Computed values

compound & space group & theory & remark & result \\
\hline
NiSn(BO$_3$)$_2$ & R-3, No. 148 & r2SCAN meta-GGA & the magnetic order is undecided & total magnetic moment per atom 0.00 μB/atom \\
Rb$_2$AuInI$_6$ & Cm, No. 8 & r²SCAN+rVV10 & - & E$_f$ -0.92 eV atom⁻¹ \\